Calculated properties

| crystal | symmetry | case | method | remark | equilibrium activation energy Q for diffusion via W vacancies in the W-rich limit, measured from its lowest-energy site [eV] | activation energy for W-vacancy-mediated diffusion at equilibrium under C-rich conditions, referenced to the most stable site [eV] |
|---|---|---|---|---|---|---|
| W2C | P-31m | dissolved Ag, rich limits set by the pure elements or spontaneous vacancies, ignoring other compounds | r2SCAN | this method missed its lab check | 4.29 | 4.25 |